Computed values

Y-Ru-Pd compound Y2RuPd (space group P4/mmm)
functional: r²SCAN
bulk modulus: 107 GPa

Zr-Pd-Zn compound Zr6PdZn (space group I4/mmm)
functional: r²SCAN
bulk modulus: 108 GPa

Y-Co-Al compound Y2CoAl3 (space group P6_3/mmc)
functional: r²SCAN
bulk modulus: 87 GPa

Nb-Ir-Pt compound Nb5Ir4Pt (space group P4/mmm)
functional: r²SCAN
bulk modulus: 269 GPa

In15SnO24 (space group R-3)
functional: r²SCAN
bulk modulus: 166 GPa

ZrTi2AuC (zirconium titanium gold carbide) (space group P4/mmm)
functional: r²SCAN
bulk modulus: 173 GPa

Dy3Co2Ge4 (dysprosium cobalt germanide) (space group C2/m)
functional: r²SCAN
bulk modulus: 100 GPa

LuTlGeS3 (space group P2_1/m)
functional: r²SCAN+rVV10
bulk modulus: 35 GPa

C8H8ClN3S (space group P-1)
functional: r²SCAN+rVV10
bulk modulus: 15 GPa

La7Pd17P12 (lanthanum palladium phosphide) (space group C2/m)
functional: r²SCAN
bulk modulus: 133 GPa

SrRh5As2 (space group Immm)
functional: r²SCAN
bulk modulus: 154 GPa

Y-Pt-Cu compound Y3PtCu3 (space group Imm2)
functional: r²SCAN
bulk modulus: 82 GPa

GdY3P4O16 (space group Cm)
functional: r²SCAN
bulk modulus: 148 GPa

La-Mg-Pd compound LaMgPd (space group P-62m)
functional: r²SCAN
bulk modulus: 63 GPa

Ba-Mg-Au compound BaMg2Au (space group Cmcm)
functional: r²SCAN
bulk modulus: 32 GPa

Ca7Sb3O2 (space group I4/mmm)
functional: r²SCAN
bulk modulus: 54 GPa

modified-fluorite RuO2
functional: r²SCAN
bulk modulus: 267 GPa
observed: bulk modulus = 399 GPa (cubic Pa-3)

Hf-Zr-Pd compound Hf2ZrPd9 (space group P4/mmm)
functional: r²SCAN
bulk modulus: 193 GPa

Ta4SnC2As (space group P-6m2)
functional: r²SCAN
bulk modulus: 204 GPa

Fe-Pd-In compound Fe2Pd9In (space group P4/mmm)
functional: r²SCAN
bulk modulus: 176 GPa

Ca-Ni-Zn compound Ca2NiZn (space group P2_1/m)
functional: r²SCAN
bulk modulus: 39 GPa

Cu-Ti-Ga compound Cu2TiGa (space group Fm-3m)
functional: r²SCAN
bulk modulus: 151 GPa

LaYAu2Ga2 (space group P-3m1)
functional: r²SCAN
bulk modulus: 90 GPa

Co2HfSiB (space group I4mm)
functional: r²SCAN
bulk modulus: 230 GPa